Relaxed structures from a DFT study of Y on Ca's site next to a vacancy of F in CaF2 (Fm-3m)

They can include metastable forms and reference structures, such as a clean host or a free molecule. Learned potentials proposed many of the starting structures, and made any amorphous part.

A periodic cell (Ca39F79Y), relaxed in r2SCAN:
119
Lattice="-5.4383 8.1575 8.1575 -8.1575 8.1575 -5.4383 -8.1575 -5.4383 8.1575" pbc="T T T"
F -6.781 6.783 -4.059
Ca -8.147 5.43 -2.711
F -6.802 4.082 -1.359
F -4.088 4.088 -1.366
F -9.517 6.796 -1.388
F -6.798 6.8 -1.35
F -9.521 9.523 -1.348
Ca -8.158 2.717 0.003
Ca -2.705 2.702 -0.043
Ca -10.869 5.44 -0.002
Ca -5.435 5.433 0.008
Ca -8.153 8.161 -0.004
Ca -10.879 10.876 0.005
F -9.513 6.802 1.341
F -1.311 1.309 1.41
F -6.793 1.356 1.358
F -4.059 1.357 1.366
F -14.904 4.029 1.406
F -12.223 4.086 1.353
F -9.516 4.082 1.361
F -6.804 4.078 1.359
F -4.09 4.086 1.368
F -12.228 6.806 1.361
F -6.797 6.8 1.37
F -12.24 9.528 1.36
F -9.517 9.52 1.356
F -12.236 12.26 1.358
Ca -8.155 -0.004 2.721
Ca -2.74 -0.001 2.74
Ca -10.878 2.724 2.719
Ca -5.437 2.716 2.71
Ca -8.161 5.445 2.722
Ca -13.574 5.461 2.718
Ca -10.868 8.165 2.721
Ca -13.601 10.875 2.717
F -15.003 4.038 4.026
F -14.913 15.001 4.029
F -6.791 -1.35 4.067
F -4.078 -1.365 4.088
F -12.233 1.37 4.074
F -9.518 1.363 4.074
F -6.799 1.363 4.078
F -4.083 1.354 4.084
F -12.258 4.087 4.082
F -9.526 4.076 4.08
F -6.801 4.075 4.073
F -4.078 4.066 4.079
F -14.946 6.785 4.09
F -12.234 6.806 4.08
F -9.527 6.792 4.062
F -6.798 6.791 4.099
F -14.956 9.519 4.077
F -12.242 9.519 4.076
F -9.524 9.528 4.07
F -12.246 12.233 4.073
F -14.961 12.256 4.081
Ca -10.878 0.003 5.435
Ca -5.449 -0.005 5.439
Ca -13.586 2.712 5.447
Ca -8.163 2.711 5.435
Ca -10.87 5.447 5.437
Ca -5.442 5.415 5.417
Ca -13.592 8.164 5.442
Ca -16.313 10.871 5.435
Ca -10.88 10.879 5.436
Ca -16.315 5.458 5.457
Ca -8.141 8.199 5.452
F -6.791 -1.383 6.798
F -9.526 -1.306 6.788
F -6.802 1.345 6.799
F -12.24 1.363 6.8
F -9.52 1.378 6.799
F -14.95 4.085 6.764
F -12.234 4.079 6.801
F -9.522 4.081 6.798
F -6.804 4.06 6.793
F -6.75 6.743 6.846
F -17.673 6.802 6.803
F -14.951 6.803 6.803
F -12.227 6.8 6.795
F -9.496 6.793 6.797
F -17.671 9.515 6.792
F -14.963 9.518 6.798
F -12.257 9.518 6.8
F -9.573 9.526 6.788
F -17.667 12.234 6.793
F -14.953 12.235 6.797
Ca -19.014 10.876 8.136
Ca -8.162 -0.014 8.154
Ca -10.88 2.714 8.161
Ca -13.588 5.44 8.157
Ca -8.179 5.416 8.157
Ca -16.314 8.16 8.16
Ca -10.864 8.159 8.154
F -9.518 -1.383 9.523
F -9.516 1.346 9.516
F -12.235 1.363 9.525
F -14.953 4.079 9.482
F -12.238 4.079 9.527
F -9.523 4.067 9.519
F -17.677 6.804 9.514
F -14.951 6.801 9.511
F -12.227 6.797 9.51
F -9.5 6.783 9.53
F -17.697 9.518 9.514
F -14.964 9.52 9.518
F -20.442 9.565 9.559
Ca -10.878 -0.011 10.868
Ca -13.599 2.72 10.887
Ca -16.315 5.443 10.87
Ca -10.886 5.438 10.885
Ca -19.029 8.153 10.886
F -14.964 4.088 12.173
F -17.684 6.809 12.229
F -14.963 6.806 12.227
F -12.226 1.344 12.252
F -12.228 4.076 12.257
Ca -13.638 5.421 13.61
Y -13.67 2.793 16.24

A periodic cell (Ca39F79Y, charge -1, net moment 1 μB), relaxed in r2SCAN:
119
Lattice="-5.4383 8.1575 8.1575 -8.1575 8.1575 -5.4383 -8.1575 -5.4383 8.1575" pbc="T T T"
F -6.775 6.783 -4.061
Ca -8.152 5.457 -2.738
F -6.807 4.089 -1.364
F -4.093 4.095 -1.366
F -9.515 6.793 -1.373
F -6.799 6.803 -1.352
F -9.522 9.517 -1.316
Ca -8.154 2.721 -0.001
Ca -2.656 2.694 -0.03
Ca -10.867 5.434 0.002
Ca -5.431 5.435 0.002
Ca -8.152 8.163 -0.002
Ca -10.881 10.876 0.006
F -9.508 6.801 1.346
F -6.802 1.358 1.362
F -4.084 1.355 1.375
F -14.768 4.05 1.386
F -12.171 4.082 1.354
F -9.492 4.079 1.358
F -6.796 4.077 1.356
F -4.092 4.093 1.375
F -12.218 6.805 1.367
F -6.794 6.8 1.361
F -12.239 9.519 1.366
F -9.52 9.519 1.37
F -12.241 12.242 1.362
F -1.377 1.308 1.488
Ca -2.738 -0.011 2.739
Ca -10.872 2.725 2.713
Ca -5.432 2.718 2.714
Ca -8.154 5.442 2.72
Ca -13.591 5.46 2.728
Ca -10.863 8.162 2.731
Ca -13.604 10.871 2.716
F -14.943 14.989 4.043
F -4.078 -1.374 4.096
F -6.789 -1.35 4.068
F -12.228 1.376 4.066
F -9.512 1.366 4.071
F -6.797 1.363 4.08
F -4.085 1.352 4.091
F -14.952 4.051 4.064
F -12.233 4.09 4.081
F -9.515 4.075 4.079
F -6.796 4.073 4.077
F -4.078 4.067 4.088
F -14.935 6.812 4.103
F -12.231 6.812 4.089
F -9.525 6.783 4.06
F -6.805 6.77 4.063
F -14.961 9.52 4.078
F -12.245 9.519 4.081
F -9.531 9.529 4.076
F -14.965 12.245 4.083
F -12.25 12.229 4.074
Ca -10.881 0.007 5.427
Ca -5.45 -0.013 5.441
Ca -13.6 2.717 5.428
Ca -8.156 2.714 5.439
Ca -16.318 5.438 5.419
Ca -10.866 5.452 5.437
Ca -5.443 5.453 5.438
Ca -13.595 8.166 5.444
Ca -16.317 10.872 5.433
Ca -10.872 10.881 5.441
Ca -8.091 8.188 5.463
F -6.771 -1.355 6.792
F -9.554 -1.262 6.768
F -6.802 1.341 6.799
F -12.242 1.369 6.792
F -9.521 1.395 6.796
F -6.804 4.034 6.798
F -14.954 4.084 6.772
F -12.237 4.085 6.794
F -9.525 4.086 6.798
F -6.818 6.668 6.847
F -17.675 6.794 6.803
F -14.958 6.802 6.8
F -12.238 6.804 6.797
F -9.524 6.794 6.803
F -17.666 9.508 6.786
F -14.963 9.52 6.799
F -12.26 9.523 6.802
F -9.578 9.533 6.791
F -17.662 12.231 6.792
F -14.951 12.236 6.793
Ca -8.165 -0.038 8.145
Ca -19.034 10.867 8.136
Ca -10.884 2.718 8.156
Ca -13.597 5.439 8.151
Ca -8.18 5.423 8.169
Ca -16.317 8.156 8.156
Ca -10.86 8.167 8.154
F -9.526 -1.348 9.543
F -12.237 1.369 9.515
F -9.518 1.356 9.51
F -14.957 4.083 9.474
F -12.244 4.083 9.513
F -9.531 4.066 9.524
F -17.684 6.806 9.512
F -14.958 6.803 9.507
F -12.238 6.799 9.507
F -9.524 6.783 9.536
F -20.392 9.523 9.544
F -17.676 9.515 9.509
F -14.957 9.517 9.514
Ca -10.881 -0.01 10.867
Ca -13.602 2.729 10.908
Ca -10.895 5.439 10.889
Ca -16.322 5.451 10.874
Ca -13.594 8.141 10.89
Ca -19.046 8.167 10.883
F -14.992 4.106 12.132
F -12.216 1.332 12.223
F -12.211 4.082 12.222
F -17.693 6.815 12.227
F -14.969 6.808 12.225
Ca -13.643 5.351 13.68
Y -13.702 2.881 16.151
